BLYP predicts that In_Cu in stannite-type SnHgCu2Te4 (1 out of 8) (remark: doubtful: it includes the strain energy of another functional's geometry) has a ΔE_sub of -0.42 eV. TM gives Y_Ba in barium carbide (BaC2) in C2/c, #15 (1 out of 8) (remark: doubtful: it includes the strain energy of another functional's geometry) a ΔE_sub of -0.54 eV. LAK gives Cd_Na in NaRbS in P4/nmm, #129 (1 out of 8) (remark: doubtful: it includes the strain energy of another functional's geometry) a ΔE_sub of 2.28 eV. DFT (r2SCAN) predicts that Ir_Co in Al5CoTa in P4/mmm, #123 (1 out of 4) has a ΔE_sub of -1.07 eV. DFT (r2SCAN) gives Se_O in pyrite-type lead dioxide (1 out of 16) a ΔE_sub of 3.18 eV. DFT (r2SCAN) gives As_Si in NiSrSi2 in R-3m, #166 (1 out of 16) a ΔE_sub of -0.12 eV. MACE-MPA-0+D3(BJ) (machine-learned potential) predicts that B substituting for Se (site 1 of 2) in GaSe in P-6m2 (1 in 16) has a ΔE_sub of 3.71 eV. hybrid DFT (HSE06) predicts that S_O (site 3 of 3) in thortveitite-type lutetium pyrosilicate (1 out of 28) has a ΔE_sub of 4.10 eV. DFT (PBEsol) gives B_Al (9-fold site) in Al3Ru in P42/mnm, #136 (1 out of 24) a ΔE_sub of 2.07 eV. AM05 gives Bi_Sb (site 5 of 7) in Al3In4Sb7 in Cm, #8 (1 out of 21) (remark: doubtful: it includes the strain energy of another functional's geometry) a ΔE_sub of 0.36 eV. hybrid DFT (HSE06) predicts that Se substituting for S (6-fold site) in Sc6ZrS8 in Fm-3m (1 in 32) (remark: doubtful) has a ΔE_sub of 0.65 eV. rVV10 predicts that Te_Se (site 6 of 7) in Sn3GeSSe7 in Cm, #8 (1 out of 21) has a ΔE_sub of 0.47 eV. BEEF-vdW gives Co_Nb in fergusonite yttrium niobate (1 out of 4) (remark: doubtful: it includes the strain energy of another functional's geometry) a ΔE_sub of 8.80 eV. DFT (r2SCAN) predicts that Y_Nb in L10 IrNb (1 out of 16) (remark: doubtful) has a ΔE_sub of 0.62 eV. MACE-MPA-0 (machine-learned potential) gives Co_Pd (6-fold site) in Zn4Pd13La6 in Im-3m, #229 (1 out of 26) a ΔE_sub of 1.40 eV. hybrid DFT (HSE06) gives Rh substituting for In in PtIn2 in Fm-3m (1 in 16) (remark: doubtful) a ΔE_sub of 1.09 eV. hybrid DFT (HSE06) gives Nb_V in L10 IrV in P4/mmm, #123 (1 out of 16) a ΔE_sub of -0.21 eV. BEEF-vdW gives Mn substituting for Cu in Ru3CuAl6 in C2 (1 in 4) (remark: doubtful: it includes the strain energy of another functional's geometry) a ΔE_sub of -0.42 eV. hybrid DFT (HSE06) gives Si_P in Al4PAsSb2 in Amm2, #38 (1 out of 4) (remark: doubtful: it includes the strain energy of another functional's geometry) a ΔE_sub of 2.31 eV. HSE06+D3(BJ) gives In_Sn (site 3 of 4) in Sn4TaS7Se3 in P3m1, #156 (1 out of 12) a ΔE_sub of 0.48 eV. DFT (r2SCAN) gives Au_B in hexagonal magnesium boron nitride (1 out of 6) a ΔE_sub of 5.43 eV. hybrid DFT (HSE06) gives Cd substituting for Ag in RbAgHgSe2 in C2/m (1 in 6) (remark: doubtful: it includes the strain energy of another functional's geometry) a ΔE_sub of -0.05 eV. PET-OMat-S (machine-learned potential) predicts that Hf substituting for Zr in Zr4Nb2C3N3 in C2/m (1 in 12) has a ΔE_sub of -0.12 eV. SOGGA gives O_C in Mo4TaCN4 in P3m1, #156 (1 out of 4) (remark: doubtful: it includes the strain energy of another functional's geometry) a ΔE_sub of -0.38 eV.